Calculated properties

crystal & functional & remark & k_hop,2 per path, second-easiest direction (T = 25 °C) [s⁻¹] & k_hop,2 per path, second-easiest direction (T = 100 °C) [s⁻¹] & k_hop,2 per path, second-easiest direction (T = 250 °C) [s⁻¹] & k_hop,2 per path, second-easiest direction (T = 400 °C) [s⁻¹] \\
\hline
single F adatom on uncoated GaN(10-10) & transition-state theory on PBEsol & the same calculation in r2SCAN+rVV10 missed its lab check on barriers; the prefactor is assumed, and may be tenfold off & 1.1e-24 & 3.3e-17 & 1.2e-08 & 0.00073 \\
isolated Mo adatom on Cu(110) under 1.5% biaxial tensile strain & transition-state theory on r²SCAN+rVV10 & not checked against measurements; the adatom is metastable, as it's lower once it enters or rearranges the surface & 6.8e-10 & 1.5e-05 & 1.4 & 790 \\